[PBE+D3(BJ)] BiSbSeSTe (P2/m, monoclinic): average electron effective mass = 0.14 mₑ
[DFT (PBEsol)] In3GaAl4P6As2 (Cm, monoclinic) (remark: doubtful: it includes the strain energy of another functional's geometry): energy of mixing ΔE_mix (reference states: Ga2Al2P3As and In2Al2P3As, both in space group Amm2) = 6.181 meV atom⁻¹
[HSE06@PBE] SnGeTe2 (Cm, monoclinic), (010) surface plane, 12.9 Å film: calculated energy band gap = 1.00 eV
[DFT (PBE)] Cs2KRbS6 (Cm, monoclinic): energy of mixing ΔE_mix (reference states: CsRbS3 and CsKS3, both in space group Cmc21) = 0.850 meV atom⁻¹
[DFT (PBE)] rock-salt HfC (Fm-3m, cubic), (001) surface plane, 4.7 Å film: E_surf = 1.84 J/m2 [expt.: HfC (phase not stated): mean surface energy 1.825 J/m² (1773 K, multiphase equilibrium)]
[r2SCAN+D3(BJ)] Nb5C2N3 (Cm, monoclinic), neutral native C interstitial, 30-atom cell, from the pure elements: defect formation enthalpy ΔHf = 1.88 eV
[PET-OMAD-S (machine-learned potential)] In2GaAs3 (P3m1), (11-20) surface, 4.3 Å film: E_surf = 0.46 J/m2
[DFT (PBEsol)] TaWTi2N4 (P3m1, trigonal), substitutional O on the N site (site 8 of 8), 12.5% O: lattice parameter along the a axis = 2.863 angstrom, lattice parameter c = 22.36 angstrom, average nearest-neighbor distance at the 6-coordinate dopant site = 2.234 angstrom, relative change in volume per atom = -0.039 %